{"formula": "AgInTeSe", "sg": "I212121", "case": "temperature: 600, bands: hse06, doping: 19", "xc": "Boltzmann transport at a constant relaxation time (r2SCAN's bands fitted to HSE06's, with spin-orbit coupling)", "p-type Seebeck coefficient S (10¹⁹ cm⁻³, 600 K, CRTA) [μV K⁻¹]": 379, "hole conductivity effective mass at 600 K and a carrier concentration of 10¹⁹ cm⁻³ [m0]": 0.69, "Fermi surface complexity factor at a hole concentration of 10¹⁹ cm⁻³ and 600 K": 1.6, "maximum p-type power factor at 600 K (τ = 10 fs) [μW/(cm K²)]": 17.3, "p-type PF_max (best axis, 600 K, τ = 10 fs) [μW/(cm K²)]": 19.1, "p-type power factor anisotropy at 600 K (best-axis peak over worst-axis value at the same doping)": 1.2}
{"formula": "Y5Mg4Ru4", "sg": "I4/mmm", "xc": "r2SCAN", "magnetic moment per atom [μB/atom]": 0.00}
{"formula": "ZrNb2C2", "sg": "R-3m", "case": "spin-orbit: if heavy", "xc": "r2SCAN with the coupling to phonons", "electronic heat capacity coefficient calculated with r2SCAN, after any correction for spin-orbit interaction [mJ/(mol K²)]": 3.28}
{"formula": "(001) tetragonal SmScSi surface", "sg": "I4/mmm", "xc": "r2SCAN", "work function φ [eV]": 2.49}
{"formula": "ErFe2Ge2", "sg": "I4/mmm", "xc": "r2SCAN", "remark": "4f moments left out", "maximum local moment m_max [Bohr magnetons]": 2.75, "net magnetization [T]": 0.75, "abs(P(EF)) [%]": 3, "magnetic energy difference ΔE = E_other − EFM (lowest-energy other order) [meV per magnetic atom]": 35}
{"formula": "rhombohedral Fe2Co2Ge", "sg": "R-3m", "xc": "Meep, on r2SCAN", "wire-grid polarizer extinction ratio at 248 nm [dB]": 25.5, "wire grid polarizer transmission (248 nm) [%]": 44}
{"formula": "Fe5C2", "sg": "C2/c", "case": "(311) surface", "xc": "r2SCAN", "work function φ [eV]": 4.38}
{"formula": "(100) K2V3O8 fresnoite surface", "xc": "r2SCAN", "surface formation energy [J/m^2]": 0.67}
{"formula": "GeP4S7", "sg": "P-3m1", "xc": "HSE06+D3", "enthalpy of formation [eV atom⁻¹]": 0.05}
{"formula": "(10-11) rhombohedral LiMg8Au6 surface", "sg": "R-3", "xc": "r2SCAN", "work function φ [eV]": 3.49}
{"formula": "hexagonal Ta5Ge3B", "sg": "P63/mcm", "xc": "r2SCAN+rVV10, for the best-conducting or the mean polarisation", "remark": "above a zero of ε1 at 1.33 eV that is too damped to count", "lowest plasmon energy for the most conductive or the average polarisation [eV]": 21.15}
{"formula": "CaNbO3", "sg": "Pnma", "xc": "r2SCAN, intrinsic part, bands filled at 300 K", "r2SCAN spin Hall conductivity with spin polarization parallel to the spin current [ħ/e S/cm]": 35, "spin Hall conductivity σSH from the r2SCAN meta-GGA [ħ/e S/cm]": 7}
{"formula": "(021) orthorhombic BaMg5Au3 surface", "sg": "Cmcm", "xc": "r2SCAN", "work function φ [eV]": 3.34}
{"formula": "tetragonal La2InGe2", "sg": "P4/mbm", "xc": "r2SCAN, for the best-conducting or the mean polarisation", "remark": "above a zero of ε1 at 0.83 eV that is too damped to count", "lowest plasmon energy for the most conductive or the average polarisation [eV]": 13.67}
{"formula": "orthorhombic HfSBr", "sg": "Pmmn", "xc": "r2SCAN+rVV10", "enthalpy of formation [eV atom⁻¹]": -1.67}
{"formula": "AgAuO2", "sg": "P21/c", "xc": "HSE06", "theoretical band-gap energy [eV]": 1.82}